Calculated properties

DFT-r2SCAN predicts that Sr4Fe3IrO12 (#83) has a mean Ir spin magnetic moment including the spin polarization it induces of 2.8 μ_B.

DFT-r2SCAN gives LiCaAl3N4 (#88) a bulk modulus of 133 GPa.

DFT-r2SCAN gives CuAuAl2Se4 (#121) a nearest-neighbour Cu–Se distance of 2.41 Å, a nearest-neighbour Al–Se distance of 2.42 Å and a nearest-neighbour Au–Se distance of 2.59 Å.

DFT-r2SCAN gives Hf2Zr6Pd3Ag (P4/mmm) a single-crystal elastic constant C11 of 207 GPa, a single-crystal elastic constant C12 of 77.0 GPa, a single-crystal elastic constant C13 of 107 GPa, a single-crystal elastic constant C33 of 146 GPa, a single-crystal elastic constant C44 of 67.1 GPa and a single-crystal elastic constant C66 of 46.7 GPa.